DFT results

Calculations on double perovskite Ba₂YSbO₆ (start: r²SCAN) with G0W0@r2SCAN yield a lowest direct r2SCAN+G0W0 bandgap of 6.34 eV and an energy difference between the lowest direct and fundamental quasiparticle gaps (G₀W₀, r²SCAN starting point) of 0.00 eV.
Calculations on a-SiO₂ with a CoTi metal gate with r2SCAN with HSE06 band edges (remark: a learned potential made the glass; doubtful) yield a p-type Schottky barrier of 5.50 eV.
Calculations on Bi deposited on Ge(111) with DFT (r2SCAN) yield an areal energy density of the interface of 0.362 J/m².
Calculations on Mn₄FeGa₃ (space group No. 162) with DFT (r2SCAN) yield a density ρ of 7.11 g/cm³, an energy relative to competing phases of 17 meV per atom, a cohesive energy per atom of 3.44 eV atom⁻¹ and a density of states at the Fermi level of 0.58 per eV per atom.
Calculations on Fm-3m Au(100) on Amm2 KNbO3(010), fit 3 with r2SCAN+rVV10 with HSE06 band edges (remark: this method failed a lab check: a barrier's change between two metals on one substrate) yield an n-type Schottky barrier of 0.0361 eV and a p-type Schottky barrier of 3.25 eV.
With r2SCAN+rVV10, we obtain for P63/mmc Ti(0001) on P-4m2 AlInAs2(112) [zincblende (110)], fit 3 a shortest interatomic distance across the interface of 2.47 Å and an interfacial dipole energy of 0.0667 eV.
Calculations on MnSb(10-10) deposited on cubic La₂O₃(110) with r2SCAN+rVV10 with HSE06 band edges (remark: this method failed a lab check: a barrier's change between two metals on one substrate) yield an n-type Schottky barrier of 1.68 eV and a p-type Schottky barrier of 3.23 eV.
With r2SCAN+rVV10 with HSE06 band edges, we obtain for the cubic BN(110)/cubic GeTe(110) heterojunction a band offset VBM(film) − VBM(substrate) of -3.44 eV and a band offset CBM(film) − CBM(substrate) of 2.07 eV.